Computed values

Formula & Symmetry & System & Method & Remark & Result \\
\hline
MgZn7Se8 & F-43m & Nb on Mg's site, an ordered alloy & DFT (r2SCAN) & the spin is unsure & number of unpaired electrons in the +3 charge state 0.0; number of unpaired electrons in the +2 charge state 1; number of unpaired electrons in the +1 charge state 2; number of unpaired electrons in the 0 charge state 3; μ_Nb in the PAW sphere at defect charge state q = +2 0.76 μ_B; μ_Nb in the PAW sphere at defect charge state q = +1 1.42 μ_B \\
BiSbTe₃ & P2/m & point defect Co_{Sb}, an ordered alloy & r²SCAN+rVV10 & - & number of unpaired electrons in the -2 charge state 2; μ_Co in the PAW sphere at defect charge state q = -2 1.85 μ_B \\
LiNbO3-type lithium metatantalate & - & point defect Mn_{Ta} & DFT (r2SCAN) & - & number of unpaired electrons in the +2 charge state 0.0; number of unpaired electrons in the -1 charge state 3; number of unpaired electrons in the -2 charge state 4; number of unpaired electrons in the -3 charge state 5; μ_Mn in the PAW sphere at defect charge state q = -1 2.79 μ_B; μ_Mn in the PAW sphere at defect charge state q = -2 3.67 μ_B \\
ordered Ga₀.₈₇₅Al₀.₁₂₅As & F-43m & point defect Cr_{Ga}, an ordered alloy, on the 4a site with 4 As neighbours at a mean 2.46 Å & DFT (r2SCAN) & - & number of unpaired electrons in the +1 charge state 2; number of unpaired electrons in the 0 charge state 3; number of unpaired electrons in the -1 charge state 4; μ_Cr in the PAW sphere at defect charge state q = +1 2.62 μ_B; μ_Cr in the PAW sphere at defect charge state q = 0 2.97 μ_B; μ_Cr in the PAW sphere at defect charge state q = -1 3.25 μ_B \\